First-principles data

Calculations on ZrWCoB6 (Pmma, orthorhombic) with r2SCAN yield a mass density of 8.44 g cm⁻³, a decomposition energy ΔE_d (compound minus competing phases) of 77 meV atom⁻¹, a cohesive energy per atom of 6.65 eV/atom and a N(E_F) of 0.34 per eV per atom.

Calculations on GaTaO3 (R-3) with r2SCAN yield a mass density of 6.01 g cm⁻³, a decomposition energy ΔE_d (compound minus competing phases) of 187 meV atom⁻¹ and a cohesive energy per atom of 6.19 eV/atom.

With r2SCAN, we obtain for Rb3Sb3As4 (R3) a mass density of 3.08 g cm⁻³ and a cohesive energy per atom of 2.50 eV/atom.

Calculations on KZr2Se6 (Immm, orthorhombic) with r²SCAN+rVV10 yield a mass density of 5.24 g cm⁻³, a decomposition energy ΔE_d (compound minus competing phases) of -13 meV atom⁻¹, a cohesive energy per atom of 4.60 eV/atom and a N(E_F) of 0.08 per eV per atom.

With r2SCAN, we obtain for CsKPdAs2 (Cmcm, orthorhombic) a mass density of 4.67 g cm⁻³, a decomposition energy ΔE_d (compound minus competing phases) of -20 meV atom⁻¹ and a cohesive energy per atom of 2.93 eV/atom.

Calculations on Ag2PdCl6 (P-31m, trigonal) with r2SCAN yield a mass density of 4.49 g cm⁻³ and a cohesive energy per atom of 2.57 eV/atom.

Calculations on KCoVSiO6 (C2, monoclinic) with r²SCAN+U yield a mass density of 3.64 g cm⁻³ and a decomposition energy ΔE_d (compound minus competing phases) of 47 meV atom⁻¹.

With r2SCAN, we obtain for CsMoSe2 (Cmmm, orthorhombic) a mass density of 5.17 g cm⁻³, a decomposition energy ΔE_d (compound minus competing phases) of 175 meV atom⁻¹ and a cohesive energy per atom of 3.66 eV/atom.